First-principles data

Compound  Space group  System  Method  Remark  Surface formation energy [J/m²]
niobium nickel silicide (NbNiSi₂)  P4/nmm  (100) surface, d_slab = 8.9 Å  DFT (PBEsol)  -  2.55
intermetallic SrPtZn(100) surface  P4/nmm  d_slab = 4.3 Å  GAM  doubtful: it includes the strain energy of another functional's geometry  0.60